Calculated properties

DFT (r2SCAN) run on hexagonal Pt-Ag compound PtAg in P-6m2 finished: mean atoms-in-molecules (AIM) charge on Pt = -0.23 e, mean atoms-in-molecules (AIM) charge on Ag = 0.23 e
r2SCAN+rVV10 run on NaSn3P3 in Pmc21 finished: mean atoms-in-molecules (AIM) charge on Na = 0.84 e, mean atoms-in-molecules (AIM) charge on Sn = 0.68 e, mean atoms-in-molecules (AIM) charge on P = -0.96 e
DFT (r2SCAN) run on hexagonal Sr-Ni-Al compound SrNi₂Al in P6₃/mmc finished: mean atoms-in-molecules (AIM) charge on Sr = 1.33 e, mean atoms-in-molecules (AIM) charge on Ni = -1.36 e, mean atoms-in-molecules (AIM) charge on Al = 1.40 e
DFT (r2SCAN) run on Ca2RhZn2 in Immm finished: mean atoms-in-molecules (AIM) charge on Ca = 1.33 e, mean atoms-in-molecules (AIM) charge on Rh = -1.58 e, mean atoms-in-molecules (AIM) charge on Zn = -0.54 e
DFT (r2SCAN) run on monoclinic Fe-Ir compound FeIr₂ in Cm finished: mean atoms-in-molecules (AIM) charge on Fe = 0.68 e, mean atoms-in-molecules (AIM) charge on Ir = -0.34 e
r2SCAN+rVV10 run on orthorhombic lithium bismuth uranium sulfide LiBiUS₄ in Imma finished: mean atoms-in-molecules (AIM) charge on Li = 0.91 e, mean atoms-in-molecules (AIM) charge on Bi = 1.38 e, mean atoms-in-molecules (AIM) charge on U = 2.13 e, mean atoms-in-molecules (AIM) charge on S = -1.10 e
r2SCAN+rVV10 run on triclinic (C₆H₁₀N₂)Br₂ in P-1 finished: mean atoms-in-molecules (AIM) charge on C = 0.08 e, mean atoms-in-molecules (AIM) charge on H = 0.33 e, mean atoms-in-molecules (AIM) charge on N = -1.18 e, mean atoms-in-molecules (AIM) charge on Br = -0.73 e
r2SCAN+U run on tetragonal CoGaTeO₆ in P4₂nm finished: mean atoms-in-molecules (AIM) charge on Co = 1.60 e, mean atoms-in-molecules (AIM) charge on Ga = 2.07 e, mean atoms-in-molecules (AIM) charge on Te = 3.46 e, mean atoms-in-molecules (AIM) charge on O = -1.19 e
DFT (r2SCAN) run on hexagonal erbium ruthenium phosphide Er₅Ru₁₉P₁₂ in P-62m finished: mean atoms-in-molecules (AIM) charge on Er = 1.70 e, mean atoms-in-molecules (AIM) charge on Ru = -0.19 e, mean atoms-in-molecules (AIM) charge on P = -0.41 e
r2SCAN+rVV10 run on trigonal barium lanthanum telluride Ba₂LaTe₃ in P-3m1 finished: mean atoms-in-molecules (AIM) charge on Ba = 1.35 e, mean atoms-in-molecules (AIM) charge on La = 1.61 e, mean atoms-in-molecules (AIM) charge on Te = -1.43 e
DFT (r2SCAN) run on orthorhombic Y-Mg-Rh compound YMg₄Rh in Pmma finished: mean atoms-in-molecules (AIM) charge on Y = 1.34 e, mean atoms-in-molecules (AIM) charge on Mg = 0.82 e, mean atoms-in-molecules (AIM) charge on Rh = -4.60 e
DFT (r2SCAN) run on rhombohedral Nb-V-Ir compound Nb₃V₃Ir₂ in R32 finished: mean atoms-in-molecules (AIM) charge on Nb = 0.74 e, mean atoms-in-molecules (AIM) charge on V = 0.81 e, mean atoms-in-molecules (AIM) charge on Ir = -2.33 e
DFT (r2SCAN) run on monoclinic calcium metavanadate (CaV₂O₆) in C2/c finished: mean atoms-in-molecules (AIM) charge on Ca = 1.66 e, mean atoms-in-molecules (AIM) charge on V = 2.29 e, mean atoms-in-molecules (AIM) charge on O = -1.04 e
r2SCAN+rVV10 run on InSnSe2 in I4mm finished: mean atoms-in-molecules (AIM) charge on In = 0.83 e, mean atoms-in-molecules (AIM) charge on Sn = 0.88 e, mean atoms-in-molecules (AIM) charge on Se = -0.85 e
DFT (r2SCAN) run on orthorhombic hafnium cobalt boride HfCoB₃ in Cmcm finished: mean atoms-in-molecules (AIM) charge on Hf = 1.76 e, mean atoms-in-molecules (AIM) charge on Co = 0.20 e, mean atoms-in-molecules (AIM) charge on B = -0.65 e
r2SCAN+rVV10 run on Sb3AsS6 in Pmc21 finished: mean atoms-in-molecules (AIM) charge on Sb = 1.28 e, mean atoms-in-molecules (AIM) charge on As = 0.91 e, mean atoms-in-molecules (AIM) charge on S = -0.79 e
DFT (r2SCAN) run on rhombohedral Sr-Ni-Zn compound Sr₂Ni₁₅Zn₂ in R-3m finished: mean atoms-in-molecules (AIM) charge on Sr = 1.30 e, mean atoms-in-molecules (AIM) charge on Ni = -0.21 e, mean atoms-in-molecules (AIM) charge on Zn = 0.31 e
DFT (r2SCAN) run on tetragonal Eu-Cu-Ga compound EuCuGa₃ in I4mm finished: mean atoms-in-molecules (AIM) charge on Eu = 1.33 e, mean atoms-in-molecules (AIM) charge on Cu = -0.56 e, mean atoms-in-molecules (AIM) charge on Ga = -0.26 e
DFT (r2SCAN) run on orthorhombic FeGeOSe in Pca2₁ finished: mean atoms-in-molecules (AIM) charge on Fe = 1.09 e, mean atoms-in-molecules (AIM) charge on Ge = 1.16 e, mean atoms-in-molecules (AIM) charge on O = -1.30 e, mean atoms-in-molecules (AIM) charge on Se = -0.95 e
r2SCAN+rVV10 run on triclinic ZnIn₂Te₃S in P1 finished: mean atoms-in-molecules (AIM) charge on Zn = 0.67 e, mean atoms-in-molecules (AIM) charge on In = 0.93 e, mean atoms-in-molecules (AIM) charge on Te = -0.54 e, mean atoms-in-molecules (AIM) charge on S = -0.92 e
DFT (r2SCAN) run on L21 Fe₂CrAl finished: mean atoms-in-molecules (AIM) charge on Fe = -0.93 e, mean atoms-in-molecules (AIM) charge on Cr = 0.35 e, mean atoms-in-molecules (AIM) charge on Al = 1.51 e
DFT (r2SCAN) run on AgCuSn2S4 in Fmm2 finished: mean atoms-in-molecules (AIM) charge on Ag = 0.43 e, mean atoms-in-molecules (AIM) charge on Cu = 0.56 e, mean atoms-in-molecules (AIM) charge on Sn = 1.26 e, mean atoms-in-molecules (AIM) charge on S = -0.88 e
DFT (r2SCAN) run on tetragonal lanthanum platinum bismuth antimonide La₂Pt₄BiSb₃ in P-4m2 finished: mean atoms-in-molecules (AIM) charge on La = 1.66 e, mean atoms-in-molecules (AIM) charge on Pt = -1.12 e, mean atoms-in-molecules (AIM) charge on Bi = 0.37 e, mean atoms-in-molecules (AIM) charge on Sb = 0.27 e
DFT (r2SCAN) run on orthorhombic Y-Mg-In compound Y₆Mg₅In in Cmmm finished: mean atoms-in-molecules (AIM) charge on Y = 1.11 e, mean atoms-in-molecules (AIM) charge on Mg = -0.86 e, mean atoms-in-molecules (AIM) charge on In = -2.37 e
DFT (r2SCAN) run on cubic barium bismuth ruthenium oxide Ba₂BiRuO₆ in Fm-3m finished: mean atoms-in-molecules (AIM) charge on Ba = 1.60 e, mean atoms-in-molecules (AIM) charge on Bi = 2.00 e, mean atoms-in-molecules (AIM) charge on Ru = 2.11 e, mean atoms-in-molecules (AIM) charge on O = -1.22 e
DFT (r2SCAN) run on CaAgInF6 in P42nm finished: mean atoms-in-molecules (AIM) charge on Ag = 0.80 e, mean atoms-in-molecules (AIM) charge on Ca = 1.70 e, mean atoms-in-molecules (AIM) charge on In = 2.20 e, mean atoms-in-molecules (AIM) charge on F = -0.78 e
DFT (r2SCAN) run on monoclinic Zr-Nb-Rh compound ZrNb₃Rh₆ in P2₁/m finished: mean atoms-in-molecules (AIM) charge on Zr = 1.66 e, mean atoms-in-molecules (AIM) charge on Nb = 1.16 e, mean atoms-in-molecules (AIM) charge on Rh = -0.86 e
DFT (r2SCAN) run on rhombohedral barium copper sulfide BaCu₃S₃ in R-3 finished: mean atoms-in-molecules (AIM) charge on Ba = 1.40 e, mean atoms-in-molecules (AIM) charge on Cu = 0.54 e, mean atoms-in-molecules (AIM) charge on S = -1.01 e
DFT (r2SCAN) run on La3Ag2 in I4/mmm finished: mean atoms-in-molecules (AIM) charge on La = 0.93 e, mean atoms-in-molecules (AIM) charge on Ag = -1.39 e
DFT (r2SCAN) run on monoclinic titanium gallium germanide Ti₂GaGe in P2₁/m finished: mean atoms-in-molecules (AIM) charge on Ti = 1.26 e, mean atoms-in-molecules (AIM) charge on Ga = -1.06 e, mean atoms-in-molecules (AIM) charge on Ge = -1.46 e
DFT (r2SCAN) run on tetragonal Sc-Ag compound Sc₃Ag₄ in I4/mmm finished: mean atoms-in-molecules (AIM) charge on Sc = 1.33 e, mean atoms-in-molecules (AIM) charge on Ag = -0.97 e
r2SCAN+rVV10 run on triclinic C₃H₂₀Cl₂N₂O₅Pt in P-1 finished: mean atoms-in-molecules (AIM) charge on N = -1.07 e, mean atoms-in-molecules (AIM) charge on H = 0.34 e, mean atoms-in-molecules (AIM) charge on Pt = 1.37 e, mean atoms-in-molecules (AIM) charge on C = 0.29 e, mean atoms-in-molecules (AIM) charge on O = -1.19 e, mean atoms-in-molecules (AIM) charge on Cl = -0.47 e